Computed values

r2SCAN+U gives LiNi2O4 [#74] (remark: the magnetic order is undecided) a largest atomic magnetic moment of 1.40 μB, a magnitude of the spin polarization at the Fermi level of 99 % and an energy gain of the FM state over the most stable alternative spin configuration of 18 meV per magnetic atom.
r2SCAN+rVV10 gives dimercury oxide (Hg2O) [#14] a magnetic moment of 0.00 μB per atom.
r2SCAN+U gives KLi2MnF6 [#2] an E_form of -2.98 eV per atom.
r2SCAN+rVV10 predicts that PaNSe [#166] has an E_form of -1.92 eV per atom.